HSE06 predicts that a Hf substitutional on Cd in cadmium diarsenide in I4122 (1 in 8) (remark: doubtful: it includes the strain energy of another functional's geometry) has a substitution energy of 1.10 eV.
r²SCAN predicts that Sr substituting for K (6-fold site) in K3ReH6 in Fm-3m (1 in 12) has a net spin moment of the cell of 7 μB and a largest spin moment on one atom of 1.869 μB.
GGA-PBEsol predicts that a neutral Zn vacancy (13-fold site) in Pt5Zn6 in Immm (33-atom cell) has a density of states within about 0.4 eV of the Fermi level of 0.259 states/eV per atom.
r²SCAN gives Au4Cu3In intermetallic in Fmmm a theoretical band gap of 0.00 eV.
optB88-vdW predicts that NbTe5 in Cmcm has a density of states within about 0.4 eV of the Fermi level of 0.469 states/eV per atom.
optPBE-vdW predicts that the (11-20) face of PtNi2Cu3 intermetallic in P3m1 (7.8 Å film) has a work function of 4.86 eV.
r²SCAN+D3(BJ) gives ZrSnSe4 in P21/m a theoretical widest gap near the Fermi level of 0.733 eV and a theoretical gap between filled and empty levels of 0.733 eV.
vdW-DF predicts that VRh in Cmmm has a density of states within about 0.2 eV of the Fermi level of 0.736 states/eV per atom and a mean Fermi velocity of 2.846 10⁵ m/s.
LDA gives Ti3Pd5 intermetallic in P4/mmm a density of states within about 0.4 eV of the Fermi level of 0.820 states/eV per atom.
MGGAC predicts that barium palladium boride (BaPd4B) in Pnma has a density of states within about 0.4 eV of the Fermi level of 0.285 states/eV per atom.
HSE06 gives SrCo2PAs in I4mm (remark: doubtful: it includes the strain energy of another functional's geometry) a formation energy of -0.58 eV/atom.
PET-OMat-S (machine-learned potential) predicts that ordered SrS0.2Se0.8 in I4/mmm has a volume of 30.6 Å³/atom.
PET-OMat-S (machine-learned potential) predicts that a Mg substitutional on Ag (next to 12 Ag) in AuAg7 intermetallic in Fm-3m (1 in 28) has a substitution energy of -0.65 eV.
HSE06 gives Pb substituting for Al in In2AlAs3 in P21 (1 in 4) a theoretical gap between filled and empty levels of 0.000 eV.
HSE06 predicts that monoclinic germania (0 0 1) (7.0 Å film) has an electron affinity of 4.76 eV.
GGA-PBEsol gives a neutral vacancy on the Al sublattice in Ca2AlGeP in P21/m (30-atom cell, from the pure elements) (remark: doubtful: it relaxed to a cell whose proportions differ from the given one's by over 8%) a formation energy of 1.88 eV.
vdW-DF-C09 gives ordered Cd0.8Zn0.2S0.8Se0.2 (0 1 0) in Imm2 (8.1 Å film) an ionization potential of 5.75 eV.
PBE0 predicts that an Al substitutional on Ga in wurtz-stannite AgCd2GaS4 (1 in 4) has a theoretical widest gap near the Fermi level of 2.985 eV and a theoretical gap between filled and empty levels of 2.985 eV. Measurements on undoped AgCd2GaS4 (orthorhombic, Pmn21) find an optical gap of 2.15 eV (300 K).
r²SCAN predicts that the (0 1 0) face of Au4CuGa2 intermetallic in Pbam (12.0 Å film) has a mean distance to the nearest neighbour of 2.547 Å, a distance between the film's outermost nuclei of 10.96 Å and a shortest distance between two atoms of 2.465 Å.
r²SCAN predicts that a freestanding sheet of Bi2In2Sb2Te9 in Cm (1 layer) (remark: doubtful) has an electron affinity of 4.79 eV.
HISS predicts that the (1 0 0) face of Fe8Pt intermetallic in I4/mmm (17.1 Å film) has a magnetic moment of 2.67 μB/atom.
r²SCAN gives hexagonal cadmium telluride (10-10) (15.8 Å film) a mean distance to the nearest neighbour of 2.803 Å, a distance between the film's outermost nuclei of 13.90 Å and a shortest distance between two atoms of 2.719 Å.
GGA-PBEsol predicts that a neutral Rh-on-Mg antisite defect in Mg2RhAu intermetallic in Fm-3m (32-atom cell, from the pure elements) has a formation energy of 1.75 eV.
HSE06 gives the (1 0 0) face of CaAuBi2 intermetallic in P4/nmm (11.7 Å film) a theoretical band gap of 0.00 eV.
rev-vdW-DF2 predicts that MgSc2GeO6 in R3 has a theoretical widest gap near the Fermi level of 4.473 eV and a theoretical gap between filled and empty levels of 4.473 eV.
r²SCAN+rVV10 gives Ni4Ga3Ge in R3 a density of states within about 0.4 eV of the Fermi level of 0.273 states/eV per atom.
r²SCAN+rVV10 gives ordered GaTe0.5Se0.5 in C2/m (remark: doubtful) an electron effective mass of 0.30 m_e.
LDA predicts that a P substitutional on O (6-fold site) in calcium gallium oxide (Ca2Ga2O5) in Ima2 (1 in 20) has a net spin moment of the cell of 1.001 μB and a largest spin moment on one atom of 0.276 μB.
GGA-PBEsol gives the (0 1 0) face of Mg2La3Au3Sn intermetallic in Amm2 (6.5 Å film) a density of states within about 0.2 eV of the Fermi level of 0.994 states/eV per atom.
GGA-PBEsol gives the (100) surface of BaAgSn in P4/nmm (9.7 Å film) a theoretical band gap of 0.00 eV.
BEEF-vdW predicts that the (1 1 0) face of gold gallium antimonide (Au8Ga2Sb) in C2/m (3.7 Å film) (remark: doubtful: it includes the strain energy of another functional's geometry) has a surface energy of 0.67 J/m2.
LDA predicts that Cu2Cr3SbSe8 in R-3m has a density of states within about 0.4 eV of the Fermi level of 0.381 states/eV per atom, a spin polarisation near the Fermi level of 40.03 % and a largest spin moment on one atom of 3.056 μB.